Simulation summary

Within PET-OMat-S (machine-learned potential), V4WFe (Cmmm, orthorhombic) is found to have a bulk modulus B0 of 207 GPa.

BaSrMoWO8 (I-4m2, tetragonal) was studied in LDA+U (remark: doubtful), where its reciprocal of the direction-averaged inverse hole effective mass equals 2.222 m_0.

ScAl5N6 (P3m1, trigonal) (biaxially strained by -1.5% in the (0001) plane) was studied in DFT-PBEsol (remark: without LO-TO splitting), where its top zone-centre optical mode equals 845 cm^-1.

Within DFT-PBEsol, CsSnTe3 (P-1, triclinic) is found to have a me* of 0.57 m_0.

AgF (P63/mmc, hexagonal) was studied in DFT-HSE06 (remark: doubtful: it relaxed to a cell whose proportions differ from the given one's by over 8%), where its theoretical band gap Eg equals 1.59 eV. In experiments on AgF (rocksalt, Fm-3m), the band gap is 2.8 eV (indirect).

Within SCAN, TaAl2Cu (P4/mmm, tetragonal) is found to have a DOS within ~0.2 eV of EF of 0.256 states/eV per atom and an average Fermi velocity of 6.676 10⁵ m/s.

ScHf2N (Cmmm) was studied in DFT-PBEsol (remark: without LO-TO splitting), where its top zone-centre optical mode equals 608 cm^-1.

Within DFT-r2SCAN, Sc2MnRu2Sn (C2/m, monoclinic) is found to have an a-axis lattice constant of 7.927 Å, a lattice constant b of 4.575 Å, a unit cell dimension c of 5.534 Å, a density ρ of 7.707 g/cc, a mean nearest-neighbour distance of 2.746 Å and a mean separation ⟨d⟩ between ruthenium and its 8 closest neighbors of 2.780 Å.